Computed values

With HSE06 hybrid DFT, we obtain for Se substituting for S in Mo4GaTe4S4 (space group I-4m2) (1 in 8) an electronic DOS in a window of about ±0.4 eV centered on the Fermi energy of 0.034 states/eV per atom, a spin polarization around the Fermi energy of -43.49 %, a total spin moment ms of the cell of 2 Bohr magnetons and a max. atomic spin moment ms of 0.225 Bohr magnetons.

With r²SCAN+rVV10, we obtain for the intermetallic BaCaPb (101) surface (space group No. 129) (slab thickness = 8.9 Å) an IP of 3.74 eV.

Calculations on the (010) surface of Ba5SnS6 (space group C2/m) (13.3 Å film) with r2SCAN meta-GGA yield an IP of 3.12 eV.

With PBEsol+DMFT, we obtain for a neutral Al-on-Mo antisite in Sr2MoAlO6 (space group Fm-3m) (40-atom cell) a largest lasting magnetic moment of any d shell in the paramagnetic regime of 0.231 Bohr magnetons and a maximum instantaneous local moment of a d shell of 1.577 Bohr magnetons.

Calculations on a neutral palladium vacancy in iridium palladium silicide Ir2PdSi2 (space group No. 127) (cell size N_atoms = 40) with r2SCAN meta-GGA yield a mean radial shift ⟨Δr⟩ of the defect's first neighbours (negative if inward) of -0.038 Å and a maximum host-atom displacement of 0.195 Å.

With HSE06 hybrid DFT, we obtain for a potassium substitutional on rubidium in rubidium magnesium chromium fluoride RbMgCrF6 (space group No. 149) (K doping level: 25%) a computed widest band gap in the vicinity of the Fermi level of 5.954 eV, a computed energy gap between occupied and unoccupied states of 5.954 eV, a total spin moment ms of the cell of 12 Bohr magnetons and a max. atomic spin moment ms of 2.585 Bohr magnetons.

With r2SCAN meta-GGA, we obtain for a (010) film of Zr2O (about 8 Å thick) an electronic DOS in a window of about ±0.2 eV centered on the Fermi energy of 1.078 states/eV per atom.

With DFT-LDA, we obtain for an antimony substitutional on sulfur (site 2 of 3) in ordered GaTe0.625S0.375 (space group No. 156) (substituted fraction x = 1/9) (remark: doubtful) a total spin moment ms of the cell of 0.000 Bohr magnetons and a max. atomic spin moment ms of 0.000 Bohr magnetons.

Calculations on the (110) facet of radium lutetium molybdenum oxide Ra2LuMoO6 (space group No. 225) (slab thickness = 11.8 Å) with r2SCAN meta-GGA yield a vacuum work function of 2.80 eV.

Calculations on a zirconium substitutional on vanadium in spinel Mg2VO4 (substituted fraction x = 1/4) with AM05 yield an electronic DOS in a window of about ±0.4 eV centered on the Fermi energy of 0.286 states/eV per atom, a spin polarization around the Fermi energy of 98.43 %, a total spin moment ms of the cell of 3 Bohr magnetons and a max. atomic spin moment ms of 1.062 Bohr magnetons.

Calculations on a neutral magnesium-on-zinc antisite in intermetallic Mg2Cu3Zn (space group No. 194) (cell size N_atoms = 36) with SG4 yield an electronic DOS in a window of about ±0.4 eV centered on the Fermi energy of 0.343 states/eV per atom.

Calculations on the intermetallic AuSn4 (110) surface (space group No. 88) (slab thickness = 6.6 Å) with GGA-PBEsol yield a vacuum work function of 4.29 eV.

Calculations on intermetallic Co2Cu5Al (space group No. 25) with MACE-MPA-0 (machine-learned potential) yield a Hill shear modulus of 54.18 GPa, a VRH-averaged elastic modulus E of 143.8 GPa, a VRH Poisson's ratio of 0.327, a longitudinal wave velocity of the polycrystalline aggregate of 5.085 km s⁻¹, a speed of sound (shear waves, polycrystal) of 2.579 km s⁻¹ and a Debye temperature derived from elastic moduli of 378.2 K.

Calculations on the intermetallic CaLaNiCu (110) surface (space group No. 38) (slab thickness = 4.3 Å) with r2SCAN meta-GGA yield an electronic DOS in a window of about ±0.2 eV centered on the Fermi energy of 0.926 states/eV per atom.

Calculations on a neutral selenium vacancy in yttrium scandium selenide YScSe2 (space group No. 164) (cell size N_atoms = 36) with GGA-PBEsol yield an electronic DOS in a window of about ±0.4 eV centered on the Fermi energy of 0.669 states/eV per atom.

With r²SCAN-L, we obtain for Ti2Zr2Se7Te (space group No. 6) an electronic DOS in a window of about ±0.4 eV centered on the Fermi energy of 0.278 states/eV per atom.